First-principles data

rev-vdW-DF2 predicts that Al(C2H5)2Cp adsorbed on Al-terminated Ni2Al3(10-11) (remark: this method missed its lab check on binding energies; an adsorbate's ring lies on the surface, and has nearly left its metal; some starts fell apart, so it may be short-lived) has an adsorption free energy in the harmonic approximation at 200 °C and 10 Pa of -0.65 eV, an adsorption free energy in the harmonic approximation at 300 °C and 10 Pa of -0.35 eV and an adsorption free energy in the harmonic approximation at 400 °C and 10 Pa of -0.05 eV. rev-vdW-DF2 predicts that Al(Me-amd)(CH₃)₂ on the Al-terminated NiAl(100) surface (Me-amd: N,N'-dimethylacetamidinate) (remark: this method missed its lab check on binding energies; some starts fell apart, so it may be short-lived) has an adsorption free energy in the harmonic approximation at 200 °C and 10 Pa of -1.33 eV, an adsorption free energy in the harmonic approximation at 300 °C and 10 Pa of -0.96 eV and an adsorption free energy in the harmonic approximation at 400 °C and 10 Pa of -0.60 eV. optB88-vdW//rev-vdW-DF2 gives CH₃I adsorbed on the Si-terminated Mo₅Si₃(110) surface (remark: the same calculation in rev-vdW-DF2 missed its lab check on binding energies) an adsorption free energy in the harmonic approximation at 200 °C and 10 Pa of 0.26 eV, an adsorption free energy in the harmonic approximation at 300 °C and 10 Pa of 0.48 eV and an adsorption free energy in the harmonic approximation at 400 °C and 10 Pa of 0.71 eV. rev-vdW-DF2 gives Al(acac)Cl2 adsorbed on Al/Cu-terminated θ-CuAl2(101) (acac: acetylacetonate) (remark: this method missed its lab check on binding energies; some starts fell apart, so it may be short-lived) an adsorption free energy in the harmonic approximation at 200 °C and 10 Pa of 0.40 eV, an adsorption free energy in the harmonic approximation at 300 °C and 10 Pa of 0.71 eV and an adsorption free energy in the harmonic approximation at 400 °C and 10 Pa of 1.02 eV. RPBE//rev-vdW-DF2 predicts that CH₂CNCCH* on Co/Si-terminated CoSi₂(110) (remark: the same calculation in rev-vdW-DF2 missed its lab check on binding energies) has an adsorption free energy in the harmonic approximation at 200 °C and 10 Pa of -0.96 eV, an adsorption free energy in the harmonic approximation at 300 °C and 10 Pa of -0.62 eV and an adsorption free energy in the harmonic approximation at 400 °C and 10 Pa of -0.28 eV. RPBE//rev-vdW-DF2 predicts that Al(N(CH3)2)3 adsorbed on Al/Cu-terminated η2-CuAl(001) (axes b < c < a) (remark: the same calculation in rev-vdW-DF2 missed its lab check on binding energies) has an adsorption free energy in the harmonic approximation at 200 °C and 10 Pa of 0.17 eV, an adsorption free energy in the harmonic approximation at 300 °C and 10 Pa of 0.47 eV and an adsorption free energy in the harmonic approximation at 400 °C and 10 Pa of 0.77 eV. r2SCAN+rVV10//rev-vdW-DF2 predicts that the Ir(CH₂CHCH₂)₃ adsorbate on Ir(100) (remark: the same calculation in rev-vdW-DF2 missed its lab check on binding energies) has an adsorption free energy in the harmonic approximation at 200 °C and 10 Pa of -0.87 eV, an adsorption free energy in the harmonic approximation at 300 °C and 10 Pa of -0.58 eV and an adsorption free energy in the harmonic approximation at 400 °C and 10 Pa of -0.30 eV. rev-vdW-DF2 predicts that SiF₃CH₃* on Si/Ti-terminated Ti₅Si₃(0001) (remark: this method missed its lab check on binding energies; the program warned about an electronic state) has an adsorption free energy in the harmonic approximation at 200 °C and 10 Pa of -0.11 eV, an adsorption free energy in the harmonic approximation at 300 °C and 10 Pa of 0.15 eV and an adsorption free energy in the harmonic approximation at 400 °C and 10 Pa of 0.40 eV. optB88-vdW//rev-vdW-DF2 gives Ru(dmbd)(CO)3 adsorbed on Al/Ru-terminated RuAl(110) (dmbd: 2,3-dimethylbutadiene) (remark: the same calculation in rev-vdW-DF2 missed its lab check on binding energies; some starts fell apart, so it may be short-lived) an adsorption free energy in the harmonic approximation at 200 °C and 10 Pa of -1.28 eV, an adsorption free energy in the harmonic approximation at 300 °C and 10 Pa of -0.94 eV and an adsorption free energy in the harmonic approximation at 400 °C and 10 Pa of -0.61 eV. r2SCAN+rVV10//rev-vdW-DF2 predicts that the CO₂ adsorbate on Rh(100) (remark: the same calculation in rev-vdW-DF2 missed its lab check on binding energies) has an adsorption free energy in the harmonic approximation at 200 °C and 10 Pa of 0.41 eV, an adsorption free energy in the harmonic approximation at 300 °C and 10 Pa of 0.66 eV and an adsorption free energy in the harmonic approximation at 400 °C and 10 Pa of 0.90 eV. r2SCAN+rVV10//rev-vdW-DF2 gives adsorbed SiCl₃OCH₃ on ZrSi₂(021) (axes c < a < b) with Si termination (remark: the same calculation in rev-vdW-DF2 missed its lab check on binding energies; an adsorbed state has a lower form, perhaps behind a barrier) an adsorption free energy in the harmonic approximation at 200 °C and 10 Pa of 0.82 eV, an adsorption free energy in the harmonic approximation at 300 °C and 10 Pa of 1.07 eV and an adsorption free energy in the harmonic approximation at 400 °C and 10 Pa of 1.33 eV. RPBE//rev-vdW-DF2 gives the Si-terminated HfSi(210) slab with HF adsorbed (bulk axes b < c < a) (remark: the same calculation in rev-vdW-DF2 missed its lab check on binding energies) an adsorption free energy in the harmonic approximation at 200 °C and 10 Pa of 0.66 eV, an adsorption free energy in the harmonic approximation at 300 °C and 10 Pa of 0.88 eV and an adsorption free energy in the harmonic approximation at 400 °C and 10 Pa of 1.09 eV. rev-vdW-DF2 predicts that SiI₃N(C(CH₃)(NCH₃))(CH₃)/NiSi(010) (Ni/Si-terminated, b < a < c) (remark: this method missed its lab check on binding energies; a lower, chelated state may have been missed) has an adsorption free energy in the harmonic approximation at 200 °C and 10 Pa of -0.27 eV, an adsorption free energy in the harmonic approximation at 300 °C and 10 Pa of 0.08 eV and an adsorption free energy in the harmonic approximation at 400 °C and 10 Pa of 0.43 eV. optB88-vdW//rev-vdW-DF2 predicts that SiH₃Br on (010)-oriented ScSi with a mixed Sc/Si terminating layer (crystal axes chosen so that c < a < b) (remark: the same calculation in rev-vdW-DF2 missed its lab check on binding energies; some starts fell apart, so it may be short-lived) has an adsorption free energy in the harmonic approximation at 200 °C and 10 Pa of -0.59 eV, an adsorption free energy in the harmonic approximation at 300 °C and 10 Pa of -0.34 eV and an adsorption free energy in the harmonic approximation at 400 °C and 10 Pa of -0.10 eV. RPBE//rev-vdW-DF2 predicts that AlH₃ on the Al-terminated (110) surface of D0₂₃ ZrAl₃ (remark: the same calculation in rev-vdW-DF2 missed its lab check on binding energies) has an adsorption free energy in the harmonic approximation at 200 °C and 10 Pa of -0.59 eV, an adsorption free energy in the harmonic approximation at 300 °C and 10 Pa of -0.35 eV and an adsorption free energy in the harmonic approximation at 400 °C and 10 Pa of -0.10 eV. RPBE//rev-vdW-DF2 predicts that Co(Me-amd)2 adsorbed on Co/Si-terminated CoSi(100) (Me-amd: N,N'-dimethylacetamidinate) (remark: the same calculation in rev-vdW-DF2 missed its lab check on binding energies) has an adsorption free energy in the harmonic approximation at 300 °C and 10 Pa of -0.09 eV and an adsorption free energy in the harmonic approximation at 400 °C and 10 Pa of 0.29 eV. rev-vdW-DF2 gives adsorbed CH₃I on the Mo–Si-terminated t-MoSi₂(110) surface (t = tetragonal) (remark: this method missed its lab check on binding energies) an adsorption free energy in the harmonic approximation at 200 °C and 10 Pa of 0.09 eV, an adsorption free energy in the harmonic approximation at 300 °C and 10 Pa of 0.32 eV and an adsorption free energy in the harmonic approximation at 400 °C and 10 Pa of 0.54 eV.